{"compound": "orthorhombic YSBr", "space_group": "Pmmn, no. 59", "method": "PBEsol ΔSCF estimate", "predicted Ce³⁺ 5d level position below the host CBM [eV]": 0.44}